| formula | system | method | remark | Bader charge of the adsorbed In atom [e] | Bader charge of the adsorbed Cl atom [e] |
|---|---|---|---|---|---|
| clean (110) AlAs | reaction InCl(g) → InCl* (adsorption of a growth species), calculated in a cell of 1.36 square nanometers | r2SCAN+rVV10 | charges from the smooth valence density | 0.55 | -0.79 |